- bare amorphous Al2O3 substrate, surface Al atom (bonded to 4 O, and to Cl of the adsorbate; 1.0 Å below the adsorbate-free surface's top heavy atom) beside reacted AlMe2Cl (split into C2H6Al (on Al and O) and Cl (on Al)), coverage 0.90 per nm²: r2SCAN ΔSCF on r2SCAN+rVV10 geometries (remark: its lab check passed, but had no case like this; one small patch, and a learned potential made the glass; other products may be lower) Al 2p3/2 relative binding energy (substrate line set to zero) 0.38 eV, ΔBE_initial(Al 2p3/2) vs. substrate peak 0.37 eV, final-state (screening) contribution to the Al 2p3/2 binding energy shift from the substrate line 0.01 eV